r²SCAN+rVV10 gives a free-standing (-101) film of 8 cation layers cut from monoclinic (P21/c) ZrO2 (with 3 × (O replaced by 2 F) on each face per 35 Å² cell) (remark: not checked against measurements) a mean Bader charge of the cations in cation layer 1, counted inward from the surface and averaged over the two faces of 2.76 e, a mean Bader charge of the cations in cation layer 2, counted inward from the surface and averaged over the two faces of 2.71 e, a mean Bader charge of the cations in cation layer 3, counted inward from the surface and averaged over the two faces of 2.68 e and a mean Bader charge of the cations in cation layer 4, counted inward from the surface and averaged over the two faces of 2.67 e.